Formula & Symmetry & System & Theory & Result \\
\hline
Lu1 O3 Sc1 & P3m1 & - & DFT-PBE & hole mass (harmonic mean over directions) 0.850 m_e \\
Nb1 O4 Ti1 & I-4m2 & -1.2% biaxial strain parallel to (001) & DFT-PBEsol & volume 12.1 Å³/atom \\